Calculated properties

According to r2SCAN, Ca4Ti4O11 in Pm has a calculated density of 3.90 g/cm3, an energy relative to competing phases of 56 meV per atom, an E_coh of 6.37 eV atom⁻¹ and a total DOS at the Fermi energy of 0.22 per eV per atom.